Calculated properties

* the gas-phase reaction TaCl4(OAc) → TaCl4 + OAc: PBE0-D3(BJ) shortest Ta-O bond length to the leaving ligand in the reactant 2.137 Å, maximum Ta–O bond distance to the dissociating ligand in the undissociated reactant 2.141 Å, total bond order to the leaving ligand (Wiberg-Mayer analysis) 0.90, total Bader charge of the departing ligand in the reactant complex -0.61 e, vertical electronic dissociation energy (unrelaxed fragments) 487 kJ/mol